DFT results

According to MACE-MPA-0 (machine-learned potential), Fe2Co4MnNi (space group P4/mmm) (1 + 1 superlattice) has a B0 of 143 GPa.
According to MACE-MPA-0 (machine-learned potential), Mn6Hg2CN (space group P4/mmm) has a B0 of 119 GPa.
At the PET-MAD-S 1.6 (machine-learned potential) level, ordered InP0.5Sb0.5 (space group P-4m2) shows a B0 of 52 GPa.
At the PET-OMat-S (machine-learned potential) level, Hf2ZrCB2 (space group P3m1) shows a B0 of 181 GPa.
According to MACE-MPA-0 (machine-learned potential), AlGaCO (space group R3m) (1 + 1 superlattice) has a B0 of 108 GPa.
According to PET-OMAD-S+D3(BJ) (machine-learned potential), ordered ZnTe0.25Se0.25S0.5 (space group P-4m2) (1/1 SL) has a B0 of 70 GPa.
According to PET-MAD-S 1.6 (machine-learned potential), Au2AgIn (space group Pmm2) has a B0 of 82 GPa.
At the MACE-MPA-0 (machine-learned potential) level, Sc2TaNbO8 (space group Cmmm) (1 + 1 superlattice) shows a B0 of 180 GPa.
According to PET-OMat-S (machine-learned potential), B4N2AsP (space group R3m) (1/1 SL) has a B0 of 193 GPa.
At the PET-MAD-S 1.6 (machine-learned potential) level, HfZrCN (space group P3m1) (2/2 SL) shows a B0 of 211 GPa.
Experiment gives Rb0.5K0.5Cl (alloy, rock salt, Fm-3m) a bulk modulus of 16.9 GPa (300 K, adiabatic, from single-crystal constants, resonance). At the DFT (PBE) level, ordered Rb0.5K0.5Cl (space group P4/mmm) (1/1 SL) shows a B0 of 18 GPa.
At the PET-OMAD-S (machine-learned potential) level, ordered GaP0.5Sb0.25As0.25 (space group Pm) (2/2 SL) shows a B0 of 66 GPa.
At the PET-MAD-S 1.6 (machine-learned potential) level, TaWGeSi3 (space group Cm) shows a B0 of 169 GPa.
According to GFN1-xTB (tight binding), tungsten sulfoselenide (WSeS) (space group P-3m1) (4/4 SL) has a B0 of 59 GPa.
According to MACE-MPA-0 (machine-learned potential), HfZr2MoC2N2 (space group Pm) (2 + 2 superlattice) has a B0 of 237 GPa.
According to EAM (force field), Fe2CuNi (space group P4/mmm) has a B0 of 132 GPa.